LuPd2Si [Pnma], (100) surface, 10.7 Å film | EV93 | E_vac − EF 3.96 eV
NaCl-type NpSe (1 1 0) surface, 6.0 Å film | PBEsol | E_vac − EF 2.89 eV
TaHf2S5Te [Cm, monoclinic], sheet, 1 layer | HSEsol (remark: doubtful) | E_vac − EF 4.89 eV
V3AsN (1 1 0) surface [Cmcm, orthorhombic], 5.9 Å film | r2SCAN+D3(BJ)-ATM | E_vac − EF 3.86 eV
InZr4SiC2 (11-20) surface [P-6m2, hexagonal], 6.6 Å film | r2SCAN+D3(BJ) | E_vac − EF 2.99 eV
Sn2InY2 (1 0 0) surface [P4/mbm, tetragonal], 3.9 Å film | HSE06 | E_vac − EF 4.61 eV
Mo3Ti (1 0 0) surface [Cmmm, orthorhombic], 9.4 Å film | LDA | E_vac − EF 4.09 eV
PtRhMo (1 1 0) surface [I4mm, tetragonal], 3.9 Å film | BEEF-vdW | E_vac − EF 5.07 eV
Ga4Ca3Si2 (1 1 0) surface [C2/m, monoclinic], 7.8 Å film | r2SCAN+D3(BJ)-ATM | E_vac − EF 4.07 eV
Ga2Co2Y (1 0 0) surface [I4/mmm, tetragonal], 6.0 Å film | r²SCAN | E_vac − EF 4.10 eV
Cu2Rh (0001) surface [P-3m1, trigonal], 6.3 Å film | HSE06 (remark: doubtful) | E_vac − EF 4.80 eV
PtHfGe (0 0 1) surface [Pnma, orthorhombic], 15.3 Å film | WC | E_vac − EF 4.03 eV
MoZr2Mg (1 1 0) surface [P4/mmm, tetragonal], 9.6 Å film | r²SCAN | E_vac − EF 4.18 eV
Co4Fe3, (001) film, about 10 Å thick ({100} on the underlying cubic axes), with Mn for the outermost Co | HSE06 | E_vac − EF 3.51 eV
AlZr6As2, (10-10) film, about 13 Å thick (on the ordered crystal's own axes) | LDA | E_vac − EF 3.78 eV
Ni2AgIn2, (11-20) film, about 9 Å thick, with Pd for the outermost Ag | r²SCAN | E_vac − EF 4.49 eV
Pd3Co4 (1 1 0) surface [Immm, orthorhombic], 10.5 Å film | PBEsol | E_vac − EF 5.10 eV
In8ZnAg3, (111) film, about 11 Å thick, with Sn for the outermost In | HSE06 | E_vac − EF 4.30 eV
V5Ti (1 0 0) surface [Cmmm, orthorhombic], 4.3 Å film | HSEsol | E_vac − EF 4.50 eV
GaFe2Ti (1 1 0) surface [Fm-3m, cubic], 8.1 Å film | LDA | E_vac − EF 4.84 eV
Zn2Ni6Pt (1 0 0) surface [C2/m, monoclinic], 11.3 Å film | r²SCAN | E_vac − EF 4.30 eV
tetragonal Al3PdCe (1 0 0) surface, 10.6 Å film | r²SCAN | E_vac − EF 4.09 eV
Pt6Rh2Ru (0 1 0) surface [C2/m, monoclinic], 7.7 Å film | HSE06 | E_vac − EF 5.52 eV
Al3CuRu2 (1 0 0) surface [P4/nmm, tetragonal], 6.3 Å film | r2SCAN+SOC | E_vac − EF 4.86 eV